Computed values

Within PBEsol on r2SCAN geometries, an added Al atom in a-Ru$_{37}$Ta$_{37}$N$_{26}$ (initially placed in the largest voids and relaxed, averaged over sites) (remark: not checked against measurements; a learned potential made the glass) is found to have a solution energy referenced to bulk Al of -0.01 eV.